Calculated properties

When HfTiZr6Pd4 in I4mm is calculated with r²SCAN, the formation energy per atom is -0.49 eV/atom.

In the lab, Fe2Si (phase not stated) shows a formation enthalpy of -77.9 kJ/mol. When Fe2Si in P-62m is calculated with r²SCAN, the formation energy per atom is -0.22 eV/atom.

When Nb2WSi3Ge3 in C2, no. 5 is calculated with r2SCAN+SOC, the formation energy per atom is -0.26 eV/atom.

We ran GGA-PBEsol on MgLaSi2 in I41/amd, no. 141 and found that its formation energy per atom is -0.62 eV/atom.